{"formula": "NbNa3Se4", "sg": "No. 217", "case": "(001) surface plane, film 7.4 angstroms in thickness", "xc": "r2SCAN", "VBM depth below vacuum [eV]": 6.3}